compound & symmetry & case & functional & remark & result \\
\hline
MoCr & Pm-3m & (110) surface, 6.3 Å film & HSE06 & - & density of states within about 0.2 eV of the Fermi level 0.784 states/eV per atom \\
tetragonal Sc$_5$Au$_4$In & P4/mmm, tetragonal & (1 1 0)-oriented surface, 9.5-Å-thick slab & PBEsol & - & density of states within about 0.2 eV of the Fermi level 0.860 states/eV per atom \\
tetragonal YRh$_2$Ga$_2$ & P4/nmm, tetragonal & (1 0 0)-oriented surface, 6.3-Å-thick slab & PBEsol & - & density of states within about 0.2 eV of the Fermi level 0.469 states/eV per atom \\
Mg$_2$Sc$_3$Pd$_4$ & - & (0001) film, with a thickness of about 9 Å, orientation given in the ordered crystal's own axes & r2SCAN & - & density of states within about 0.2 eV of the Fermi level 0.655 states/eV per atom \\
orthorhombic AlSn$_4$ & Ccce, orthorhombic & (0 0 1)-oriented surface, 13.2-Å-thick slab & HSE06 & doubtful & density of states within about 0.2 eV of the Fermi level 0.404 states/eV per atom \\
rhombohedral FePtPdNi & R3m, rhombohedral & - & PBEsol & - & density of states within about 0.2 eV of the Fermi level 1.100 states/eV per atom; mean Fermi velocity 3.086 10⁵ m/s; spin polarisation near the Fermi level -62.39 %; shear modulus (Hill average) 94.15 GPa; Young's modulus (Hill average) 247.4 GPa; elastic constant C11 371.9 GPa \\
orthorhombic Rh$_5$In$_6$ & Immm, orthorhombic & (0 0 1)-oriented surface, 13.6-Å-thick slab & r2SCAN+SOC & - & density of states within about 0.2 eV of the Fermi level 0.411 states/eV per atom \\
monoclinic Y$_2$PtGa$_2$ & C2/m, monoclinic & (0 1 0)-oriented surface, 4.3-Å-thick slab & PBEsol & - & density of states within about 0.2 eV of the Fermi level 0.920 states/eV per atom \\
Zr4ZnIn & C2/m & (100) surface, 14.6 Å film & PBEsol & - & density of states within about 0.2 eV of the Fermi level 1.223 states/eV per atom \\
triclinic Au$_2$Cu$_{13}$ & P-1, triclinic & (0 1 0)-oriented surface, 10.8-Å-thick slab & HSE06 & - & density of states within about 0.2 eV of the Fermi level 0.218 states/eV per atom \\
LaSb & - & (110) film, approximately 15 Å thick, with Gd on the outermost La sites & HSE06 & - & density of states within about 0.2 eV of the Fermi level 0.324 states/eV per atom; spin polarisation near the Fermi level 1.34 %; largest spin moment on one atom 7.393 μB \\
tetragonal Pt$_2$Au & I4/mmm, tetragonal & (1 1 0)-oriented surface, 9.9-Å-thick slab & optB88-vdW & - & density of states within about 0.2 eV of the Fermi level 1.359 states/eV per atom \\
tetragonal Ca$_4$Zn$_3$In & I4/mmm, tetragonal & (1 0 0)-oriented surface, 5.2-Å-thick slab & PBEsol & - & density of states within about 0.2 eV of the Fermi level 0.654 states/eV per atom \\
tetragonal V$_4$Rh$_5$ & I4/mmm, tetragonal & (1 1 0)-oriented surface, 11.3-Å-thick slab & PBEsol & - & density of states within about 0.2 eV of the Fermi level 1.216 states/eV per atom; spin polarisation near the Fermi level 25.89 %; largest spin moment on one atom 1.137 μB \\
Sc2Ni2In & P4/mbm & (100) surface, 7.1 Å film & PBEsol & doubtful & density of states within about 0.2 eV of the Fermi level 0.738 states/eV per atom \\
hexagonal Y$_2$ScGa$_6$ & P6/mmm, hexagonal & (10-10)-oriented surface, 6.3-Å-thick slab & PBEsol & - & density of states within about 0.2 eV of the Fermi level 0.767 states/eV per atom \\
rhombohedral YNi$_4$GaAl$_2$ & R-3m, rhombohedral & (10-10)-oriented surface, 3.5-Å-thick slab & HSE06 & - & density of states within about 0.2 eV of the Fermi level 0.504 states/eV per atom \\
trigonal HfSTe & P3m1, trigonal & sheet, 1-layer slab & optB86b-vdW & - & density of states within about 0.2 eV of the Fermi level 0.219 states/eV per atom \\
TiTa2Nb2 & C2/m & (110) surface, 13.0 Å film & r2SCAN+SOC & - & density of states within about 0.2 eV of the Fermi level 1.396 states/eV per atom \\
rhombohedral Ta$_5$Nb$_2$Co$_6$ & R-3m, rhombohedral & (10-11)-oriented surface, 12.6-Å-thick slab & PBEsol & - & density of states within about 0.2 eV of the Fermi level 1.226 states/eV per atom \\
3C-Ag & - & (3 1 1)-oriented surface, 9.8-Å-thick slab & mBEEF & - & density of states within about 0.2 eV of the Fermi level 0.272 states/eV per atom \\
monoclinic ScIrGa$_2$ & P2$_1$/m, monoclinic & - & PBEsol & - & density of states within about 0.2 eV of the Fermi level 0.586 states/eV per atom; shear modulus (Hill average) 34.73 GPa; Young's modulus (Hill average) 95.75 GPa; Poisson's ratio (Hill average) 0.378; longitudinal speed of sound in a polycrystal 4.318 km/s; transverse speed of sound in a polycrystal 1.910 km/s \\
TiSnTaS6 & Cm & sheet, 2 layers & BEEF-vdW & - & density of states within about 0.2 eV of the Fermi level 0.309 states/eV per atom \\
hexagonal La$_3$RhAl$_3$Sn$_2$ & P-62m, hexagonal & (10-10)-oriented surface, 19.3-Å-thick slab & HSE06 & - & density of states within about 0.2 eV of the Fermi level 0.365 states/eV per atom \\